Calculated properties

Al$_{3}$AgSc$_{3}$Ge$_{2}$ (space group P31m, No. 157), neutral Al antisite on the Sc site ($\mathrm{Al_{Sc}}$), 27-atom host supercell; r2SCAN meta-GGA; density of states within about 0.4 eV of the Fermi energy: 0.456 states/eV per atom
wurtzite MgSe (space group P6$_{3}$mc, No. 186), Rh on the Mg site ($\mathrm{Rh_{Mg}}$), 1 in every 24 substituted; r2SCAN meta-GGA; a-axis lattice constant: 4.217 Å; lattice constant c: 6.813 Å; mean distance between the dopant and its 4 nearest neighbours: 2.535 Å; relative change in volume per atom: -0.236 %